r²SCAN predicts that Ba₂Pd₆CuGe [C2/m, no. 12] has an electric field gradient Vzz at Ba of 1.57 ×10²¹ V/m², an EFG asymmetry parameter η at the Ba site of 0.75, an abs(CQ) for Ba of 8.95 MHz, a highest pure quadrupole resonance frequency of barium of 4.87 MHz, an electric field gradient Vzz at Cu of -5.09 ×10²¹ V/m² and an EFG asymmetry parameter η at the Cu site of 0.18.
r2SCAN+rVV10 shifted to the HSE06 gap gives Na₂AgOsCl₈ [P2/m, no. 10] a refractive index nb at 589 nm of 1.51, a n (E ∥ a, λ = 589 nm) of 1.93 and an index of refraction at 589 nm for light polarized perpendicular to the ab-plane of 2.33.
r²SCAN gives ZrTi₂Ir₃ [P4/mmm, no. 123] a volume-normalised absorption cross-section of a small spherical particle in water over 400–700 nm of 9.5 μm²/μm³ and a volume-normalised absorption cross-section of a small spherical particle in water over 700–1350 nm of 4.2 μm²/μm³.
r²SCAN gives CuGe₃Se₄ [Pmn2₁, no. 31] a minimum Cu–Se interatomic distance of 2.39 Å and a minimum Ge–Se interatomic distance of 2.51 Å.
r²SCAN predicts that dimolybdenum phosphide [P2₁/m, no. 11] (remark: metallic, and in good metals electrons carry most of the heat) has a B/G of 1.85, a speed of longitudinal sound waves of 7.12 km s⁻¹, a S-wave velocity VS of 3.99 km s⁻¹, a mean sound velocity vm of 4.44 km s⁻¹, a Debye characteristic temperature of 538 K and a κ_min of 1.4 W m⁻¹ K⁻¹.
r²SCAN predicts that Sc₂Ni₃Zn₂ [R3̄m, no. 166] has a minimum Ni–Zn interatomic distance of 2.36 Å and a minimum Sc–Ni interatomic distance of 2.52 Å.
r2SCAN+rVV10 gives MnTeSe4 [C2/m] a minimum Mn–Se interatomic distance of 2.51 Å and a minimum Te–Se interatomic distance of 2.77 Å.
r2SCAN+rVV10 gives C₁₃H₇CdNO₅ [P1̄, no. 2] a stiffness matrix element C24 of -25.1 GPa, a stiffness matrix element C25 of 18.3 GPa, a stiffness matrix element C26 of -18.8 GPa, a stiffness matrix element C34 of -23.0 GPa, a stiffness matrix element C35 of 11.4 GPa and a stiffness matrix element C36 of -17.2 GPa.
r²SCAN predicts that Sr₂Pd₄Ga₃Sb [P4̄m2, no. 115] has a Sr 4d PDOS at EF (states/eV/Sr atom) of 0.31, a Pd 4d PDOS at EF (states/eV/Pd atom) of 0.20, a Ga 4s PDOS at EF (states/eV/Ga atom) of 0.075, a Ga 4p PDOS at EF (states/eV/Ga atom) of 0.45, a Sb 5s PDOS at EF (states/eV/Sb atom) of 0.039 and a Sb 5p PDOS at EF (states/eV/Sb atom) of 0.35.
r2SCAN+rVV10 gives ZrSnBi [P4/nmm, no. 129] an interband ε2 averaged over 800–2500 nm of 17.
r²SCAN predicts that TiAuZn₆ [P4/mmm, no. 123] has a real part of the dielectric function at 633 nm of 1.4 and an imaginary part of the dielectric constant at a wavelength of 633 nm of 29.
r²SCAN gives Zr₆ZnAl [P4/mmm, no. 123] a heat of formation of -0.2 eV per atom.
r2SCAN+rVV10 gives Ag₂ZrTe₃ [C2/m, no. 12] a shear modulus of elasticity of 17.9 GPa, a Young's modulus E of 46.9 GPa, a Poisson's ratio of 0.31, a density ρ of 6.87 g cm⁻³, a modulus of hydrostatic compression of 39.5 GPa and an AU of 0.96.
r²SCAN predicts that Zr₄RhZn₃ [P4/mmm, no. 123] has an electric field gradient Vzz at Rh of -6.34 ×10²¹ V/m² and an EFG asymmetry parameter η at the Rh site of 0.00.
HSE predicts that monoclinic samarium(III) molybdate (remark: 4f levels left out) has a calculated band gap Eg of 4.8 eV.
r²SCAN predicts that LaNiGe2 [Cmcm] has a stiffness matrix element C11 of 150 GPa, a stiffness matrix element C12 of 70.1 GPa, a stiffness matrix element C13 of 58.8 GPa, a stiffness matrix element C22 of 174 GPa, a stiffness matrix element C23 of 77.7 GPa and a stiffness matrix element C33 of 174 GPa.
r2SCAN shifted to the HSE06 gap gives In₂ZrF₆ [P3̄m1, no. 164] a static refractive index n(0) of 1.90, an optical dielectric constant of 3.61, a real refractive index (589 nm) of 2.11, a birefringence in the long-wavelength limit of 0.362, a birefringence at 589 nm of 0.600 and a photon energy hν at the 1 per micron onset of direct absorption of 2.76 eV.
r²SCAN gives ScCoGa2 [Cmcm] a Sc 3d PDOS per atom integrated over occupied states of 1.8, a centroid of the occupied Sc 3d PDOS (EF = 0) of -1.98 eV, a Co 3d PDOS per atom integrated over occupied states of 8.0, a centroid of the occupied Co 3d PDOS (EF = 0) of -1.39 eV, a Ga 4s PDOS per atom integrated over occupied states of 1.1 and a centroid of the occupied Ga 4s PDOS (EF = 0) of -6.76 eV.
r2SCAN+rVV10 gives Tl₄ErY₃S₈ [R3̄m, no. 166] an electron effective mass m* of 0.93 m_e.
r²SCAN gives NaIrIn₅ [P4/mmm, no. 123] an electric field gradient Vzz at Na of 0.19 ×10²¹ V/m², an EFG asymmetry parameter η at the Na site of 0.00, an abs(CQ) for Na of 0.470 MHz and a highest pure quadrupole resonance frequency of sodium of 0.235 MHz.
r2SCAN+U shifted to the HSE06 gap predicts that CuFeAu₂O₆ [C2/c, no. 15] has a static refractive index n(0) of 3.09, an optical dielectric constant of 9.54, a real refractive index (589 nm) of 3.69, a birefringence in the long-wavelength limit of 0.345, a birefringence at 589 nm of 0.438 and a photon energy hν at the 1 per micron onset of direct absorption of 1.32 eV.
HSE predicts that Rb₂VI₅ [Cm, no. 8] has a calculated band gap Eg of 1.9 eV.
r2SCAN+rVV10 gives Rb₃BrF₂ [Immm, no. 71] a heat of formation of -2.6 eV per atom.
r2SCAN+rVV10 predicts that C₂₁H₁₆ClNO [P1̄, no. 2] has a mean atomic volume of 10 Å³/atom.
r²SCAN gives InGa₁₄Al [Amm2, no. 38] a real part of the dielectric function at 633 nm of -60 and an imaginary part of the dielectric constant at a wavelength of 633 nm of 18.
r²SCAN predicts that NbV₂Mo [Pmma, no. 51] has a Nb 4d PDOS at EF (states/eV/Nb atom) of 0.73, a V 3d PDOS at EF (states/eV/V atom) of 1.17 and a Mo 4d PDOS at EF (states/eV/Mo atom) of 0.52.
r2SCAN+rVV10 gives K2AuAlCl6 [C2] an E_hull of 43 meV atom⁻¹, a crystal binding energy relative to isolated atoms of 3.47 eV per atom, a density ρ of 2.85 g cm⁻³ and a formation enthalpy with spin-orbit coupling of -1.740 eV per atom.
r²SCAN gives YZr₂Cu₆ [P6/mmm, no. 191] a mean atoms-in-molecules (AIM) basin volume for Y of 14.5 Å3, a mean atoms-in-molecules (AIM) basin volume for Zr of 14.8 Å3 and a mean atoms-in-molecules (AIM) basin volume for Cu of 16.6 Å3.
r2SCAN shifted to the HSE06 gap gives Li₂PbUO₆ [R3, no. 146] a static refractive index n(0) of 2.20, an optical dielectric constant of 4.84, a real refractive index (589 nm) of 2.30, a birefringence in the long-wavelength limit of 0.009, a birefringence at 589 nm of 0.005 and an Abbe number Vd of 15.
r2SCAN shifted to the HSE06 gap predicts that Li₂AlF₅ [Cmcm, no. 63] has a static refractive index n(0) of 1.34, an optical dielectric constant of 1.79, a real refractive index (589 nm) of 1.34, a birefringence in the long-wavelength limit of 0.003, a birefringence at 589 nm of 0.003 and an Abbe number Vd of 140.
r²SCAN gives Cu3Au-type MnNi₃ a real part of the dielectric function at 633 nm of 14 and an imaginary part of the dielectric constant at a wavelength of 633 nm of 25.
r²SCAN gives ScZrS₃ [P6̄c2, no. 188] a real part of the dielectric function at 633 nm of 6.0 and an imaginary part of the dielectric constant at a wavelength of 633 nm of 2.6.